r2SCAN+D3(BJ)-ATM predicts that the (100) surface of Sc5In2Al (I4/mmm) (4.5 Å film) has a DOS near E<sub>F</sub> (about ±0.2 eV) of 1.129 states/eV per atom.
MVS gives the (11-20) surface of Ta2Mo2CN (P-3m1) (9.3 Å film) a DOS near E<sub>F</sub> (about ±0.2 eV) of 0.553 states/eV per atom.
DFT-HSE06 gives Zn<sub>4</sub>Al (No. 166) a DOS near E<sub>F</sub> (about ±0.2 eV) of 0.254 states/eV per atom.
MS1 predicts that HfNi<sub>2</sub>As<sub>2</sub>(11-20) (No. 164) (slab thickness = 7.9 Å) has a DOS near E<sub>F</sub> (about ±0.2 eV) of 0.558 states/eV per atom.
WC predicts that La<sub>2</sub>PdGa<sub>10</sub>(101) (No. 139) (slab thickness = 12.9 Å) has a DOS near E<sub>F</sub> (about ±0.2 eV) of 0.342 states/eV per atom.
r2SCAN+SOC gives AuAg<sub>2</sub>In(100) (No. 139) (slab thickness = 8.2 Å) (remark: doubtful) a DOS near E<sub>F</sub> (about ±0.2 eV) of 0.373 states/eV per atom.
r2SCAN+SOC gives Mo<sub>2</sub>Al (No. 164) a DOS near E<sub>F</sub> (about ±0.2 eV) of 0.469 states/eV per atom and an average band velocity magnitude at E<sub>F</sub> of 6.273 10⁵ m/s.
DFT-HSE06 predicts that CaPd<sub>4</sub>Ga<sub>2</sub>Al(10-10) (No. 166) (slab thickness = 3.7 Å) (remark: doubtful) has a DOS near E<sub>F</sub> (about ±0.2 eV) of 0.279 states/eV per atom.
r2SCAN+D3(BJ) predicts that a two-dimensional (2D) nanosheet of OsOCl<sub>2</sub> (No. 71) (thickness of 2 layers) has a DOS near E<sub>F</sub> (about ±0.2 eV) of 0.216 states/eV per atom.
DFT-r2SCAN predicts that Ir<sub>2</sub>Rh<sub>7</sub> (No. 162) has a DOS near E<sub>F</sub> (about ±0.2 eV) of 1.167 states/eV per atom.
DFT-r2SCAN gives NiCu(001) (No. 12) (slab thickness = 15.4 Å) a DOS near E<sub>F</sub> (about ±0.2 eV) of 0.936 states/eV per atom, a spin polarization P close to the Fermi level of -61.52 % and a maximum site-projected spin moment of 0.565 Bohr magnetons.
DFT (LDA) predicts that a (0001) film of CrCo3 (about 8 Å thick, with Ir for the outermost Co) has a DOS near E<sub>F</sub> (about ±0.2 eV) of 1.206 states/eV per atom.
DFT-r2SCAN gives iridium monoboride(100) (No. 63) (slab thickness = 6.0 Å) a DOS near E<sub>F</sub> (about ±0.2 eV) of 0.388 states/eV per atom.
HISS gives Pt<sub>3</sub>Ag(11-20) (No. 166) (slab thickness = 4.1 Å) a DOS near E<sub>F</sub> (about ±0.2 eV) of 0.731 states/eV per atom.
DFT-r2SCAN predicts that a (100) film of Ta3W2Mo (about 8 Å thick (on the ordered crystal's own axes), with Nb for the outermost W) has a DOS near E<sub>F</sub> (about ±0.2 eV) of 0.922 states/eV per atom.
vdW-DF3-opt2 predicts that La<sub>4</sub>AgAl (No. 123) has a DOS near E<sub>F</sub> (about ±0.2 eV) of 1.220 states/eV per atom.